DFT results

formula & symmetry & case & functional & remark & E$_{kink}$ [meV] & estimated mean separation of thermally excited kinks (25 °C, independent-kink approximation) [nm] & estimated mean separation of thermally excited kinks (200 °C, independent-kink approximation) [nm] & estimated mean separation of thermally excited kinks (400 °C, independent-kink approximation) [nm] \\
\hline
titanium & #194 & step kink (close-packed steps, A/B alternating) on the (0001) surface, unreconstructed, from the vicinal (-1 3 -2 18) surface with kinks 7.2 Å apart and terraces 9.0 Å wide, mean of the A and B steps & PBEsol & the same calculation in r2SCAN+rVV10 missed its lab check; not converged with the slab's thickness or the k-mesh & 111 & 11 & 2.5 & 1.3 \\